Simulation summary

crystal	symmetry	method	remark	result	experiment
CMn3Mo3	Fd-3m, no. 227	DFT-r2SCAN	-	maximum local magnetic moment 3.09 μ_B; spontaneous magnetization 0.37 T; spin polarization ratio at the Fermi energy (absolute value) 14 %	-
Ag15Gd4In5	R3m, no. 160	DFT-r2SCAN	-	maximum local magnetic moment 7.19 μ_B; spontaneous magnetization 0.70 T; spin polarization ratio at the Fermi energy (absolute value) 57 %; E(lowest non-FM order) − E(FM) 7 meV per magnetic atom	-
As2MnSn	Pna21, no. 33	DFT-PBEsol	-	maximum local magnetic moment 3.56 μ_B; spontaneous magnetization 0.00 T; E(lowest non-FM order) − E(FM) -151 meV per magnetic atom	-
CoMn2ReO6	P21/c	r2SCAN+U	-	maximum local magnetic moment 4.14 μ_B; spontaneous magnetization 0.00 T; E(lowest non-FM order) − E(FM) -17 meV per magnetic atom	-
huntite-type B4CeO12Sc3	-	DFT-r2SCAN	-	maximum local magnetic moment 0.96 μ_B; spontaneous magnetization 0.05 T; E(lowest non-FM order) − E(FM) 0.0 meV per magnetic atom	-
Br2FFe	P42/mmc, no. 131	r2SCAN+rVV10	-	maximum local magnetic moment 3.69 μ_B; spontaneous magnetization 0.00 T; E(lowest non-FM order) − E(FM) -75 meV per magnetic atom	-
CrMnO3	P-1, no. 2	r2SCAN+U	-	maximum local magnetic moment 3.31 μ_B; spontaneous magnetization 0.00 T; E(lowest non-FM order) − E(FM) -32 meV per magnetic atom	-
H2MnO3	Cc, no. 9	r2SCAN+U	-	maximum local magnetic moment 2.58 μ_B; spontaneous magnetization 0.00 T; E(lowest non-FM order) − E(FM) -4 meV per magnetic atom	-
LiMnSnS4	P4122	DFT-r2SCAN	-	maximum local magnetic moment 3.64 μ_B; spontaneous magnetization 0.00 T; E(lowest non-FM order) − E(FM) -25 meV per magnetic atom	-
AlMn2Mo	Fm-3m, no. 225	BEEF-vdW	-	maximum local magnetic moment 0.70 μ_B; spontaneous magnetization 0.24 T; spin polarization ratio at the Fermi energy (absolute value) 90 %; E(lowest non-FM order) − E(FM) 30 meV per magnetic atom	-
TiPdSn	P-62m	DFT-r2SCAN	-	maximum local magnetic moment 0.56 μ_B; spontaneous magnetization 0.00 T; spin polarization ratio at the Fermi energy (absolute value) 0.0 %; E(lowest non-FM order) − E(FM) -4 meV per magnetic atom	-
Ga2Lu3Mn3Si	P-62m, no. 189	DFT-r2SCAN	-	maximum local magnetic moment 3.75 μ_B; spontaneous magnetization 0.00 T; spin polarization ratio at the Fermi energy (absolute value) 0.0 %; E(lowest non-FM order) − E(FM) -136 meV per magnetic atom	-
BrF5Ir	P-1, no. 2	DFT-r2SCAN	-	maximum local magnetic moment 1.06 μ_B; spontaneous magnetization 0.00 T	-
AgCuNiF6	R3	r2SCAN+U	-	maximum local magnetic moment 1.63 μ_B; spontaneous magnetization 0.00 T; E(lowest non-FM order) − E(FM) -190 meV per magnetic atom	-
BFeMn	P4/mbm, no. 127	DFT-r2SCAN	-	maximum local magnetic moment 2.75 μ_B; spin polarization ratio at the Fermi energy (absolute value) 21 %; E(lowest non-FM order) − E(FM) 82 meV per magnetic atom	-
FeMnO6V	P-421m, no. 113	r2SCAN+U	-	maximum local magnetic moment 3.90 μ_B; spontaneous magnetization 0.00 T; E(lowest non-FM order) − E(FM) -51.2 meV per magnetic atom	-
BCoLi2O4	I-4, no. 82	r2SCAN+U	-	maximum local magnetic moment 2.82 μ_B; spontaneous magnetization 0.00 T; E(lowest non-FM order) − E(FM) -12 meV per magnetic atom	-
Mn4Fe5Co	P4/nmm	DFT-r2SCAN	-	maximum local magnetic moment 3.33 μ_B; spontaneous magnetization 1.45 T; spin polarization ratio at the Fermi energy (absolute value) 34 %; E(lowest non-FM order) − E(FM) -84 meV per magnetic atom	-
Br4F2Rb2V	I4/mmm, no. 139	r2SCAN+U+rVV10	-	maximum local magnetic moment 0.74 μ_B; spontaneous magnetization 0.00 T; E(lowest non-FM order) − E(FM) -1 meV per magnetic atom	-
ZrFe6Sn6	P6/mmm	DFT-r2SCAN	-	maximum local magnetic moment 2.71 μ_B; spontaneous magnetization 0.00 T; spin polarization ratio at the Fermi energy (absolute value) 0.0 %; E(lowest non-FM order) − E(FM) -8 meV per magnetic atom	-
BCrHMo	P4/mbm, no. 127	DFT-r2SCAN	-	maximum local magnetic moment 0.90 μ_B; spontaneous magnetization 0.00 T; spin polarization ratio at the Fermi energy (absolute value) 0.0 %; E(lowest non-FM order) − E(FM) -4 meV per magnetic atom	-
FeO4Ta	P2/c, no. 13	DFT-PBE	-	maximum local magnetic moment 3.73 μ_B; spontaneous magnetization 0.00 T; E(lowest non-FM order) − E(FM) -57.2 meV per magnetic atom	FeO4Ta (P42/mnm): ordered moment 2.96 μB (for Fe, 77 K)
N2NiZr2	I4/mmm, no. 139	DFT-r2SCAN	the magnetic order is undecided	maximum local magnetic moment 1.06 μ_B; spontaneous magnetization 0.05 T; spin polarization ratio at the Fermi energy (absolute value) 19 %; E(lowest non-FM order) − E(FM) -1 meV per magnetic atom	-
BBe3Ni4	Im-3m, no. 229	DFT-r2SCAN	-	maximum local magnetic moment 0.23 μ_B; spontaneous magnetization 0.16 T; spin polarization ratio at the Fermi energy (absolute value) 4 %; E(lowest non-FM order) − E(FM) 3 meV per magnetic atom	-
KTlCr2F6	I422	r2SCAN+U	-	maximum local magnetic moment 3.10 μ_B; spontaneous magnetization 0.00 T; E(lowest non-FM order) − E(FM) -3 meV per magnetic atom	-
Cl4CrK2	P21/c, no. 14	DFT-r2SCAN	-	maximum local magnetic moment 3.42 μ_B; spontaneous magnetization 0.00 T; E(lowest non-FM order) − E(FM) -2 meV per magnetic atom	-
MgFeF6	P-1	r2SCAN+U	-	maximum local magnetic moment 3.32 μ_B; spontaneous magnetization 0.00 T; E(lowest non-FM order) − E(FM) -2 meV per magnetic atom	-
Ag2O6RuTa	R-3, no. 148	DFT-r2SCAN	-	maximum local magnetic moment 1.36 μ_B; spontaneous magnetization 0.00 T; spin polarization ratio at the Fermi energy (absolute value) 0.0 %; E(lowest non-FM order) − E(FM) -121.3 meV per magnetic atom	-
URhIn4Ga	P4/mmm	DFT-r2SCAN	-	maximum local magnetic moment 2.53 μ_B; spontaneous magnetization 0.00 T; spin polarization ratio at the Fermi energy (absolute value) 0.0 %; E(lowest non-FM order) − E(FM) -451 meV per magnetic atom	-
F12Ra2Rb2V3	P-3m1, no. 164	r2SCAN+rVV10	the magnetic order is undecided	maximum local magnetic moment 2.11 μ_B; spontaneous magnetization 0.00 T; E(lowest non-FM order) − E(FM) -278 meV per magnetic atom	-
FeTe	I-4m2, no. 119	r2SCAN+rVV10	-	maximum local magnetic moment 3.24 μ_B; spontaneous magnetization 0.00 T	FeTe (P4/nmm): ordered moment 2 μB (for Fe, approximate value, slight excess Fe, neutron diffraction)
CrSb3O6	C2	r2SCAN+U	the magnetic order is undecided	maximum local magnetic moment 2.46 μ_B; spontaneous magnetization 0.00 T; E(lowest non-FM order) − E(FM) -1 meV per magnetic atom	-